DFT results

* Au<sub>3</sub>AgY<sub>2</sub>Mg<sub>2</sub> (I4mm): HSE06 ΔH<sub>f</sub> -0.63 eV/atom
* MoMgO<sub>4</sub> (Cmcm): vdW-DF-cx (remark: doubtful) effective mass of electrons 3.36 m_e
* Y<sub>2</sub>ZnMg<sub>3</sub>Si<sub>4</sub> (Fmmm): PBEsol shear sound speed (polycrystalline) 3.458 km/s, θ<sub>D</sub> from elastic constants 428.9 K
* MoCrCa<sub>2</sub>O<sub>8</sub> (I-4m2): PET-OMAD-S (machine-learned potential) bulk modulus B<sub>0</sub> 75 GPa
* PdCaAs<sub>2</sub>O<sub>6</sub> (R3): MACE-MPA-0 (machine-learned potential) V/N 15.8 Å³ per atom
* Pb<sub>3</sub>ZrHf<sub>2</sub> (Cmmm): PBEsol near-Fermi-level density of states (DOS, window half-width ≈ 0.2 eV) 0.430 states/eV per atom, G<sub>H</sub> 33.41 GPa, E<sub>Hill</sub> 89.87 GPa, Hill-averaged Poisson ratio 0.345, polycrystalline longitudinal elastic wave velocity v<sub>l</sub> 3.311 km/s, shear sound speed (polycrystalline) 1.611 km/s
* Sn<sub>2</sub>Mn<sub>2</sub>Sr (I4/mmm): PET-OMat-S (machine-learned potential) ΔH<sub>f</sub> -0.14 eV/atom
* Al<sub>2</sub>Au<sub>2</sub>MgBa (P-3m1): r2SCAN near-Fermi-level density of states (DOS, window half-width ≈ 0.2 eV) 0.392 states/eV per atom, Drude ħω_p (rms average over x, y and z) 5.008 eV, unscreened plasma energy in the basal plane 6.088 eV, directionally averaged resistivity–mean free path product 16.85 10⁻¹⁶ Ω m², ρλ figure of merit for basal-plane transport 11.47 10⁻¹⁶ Ω m²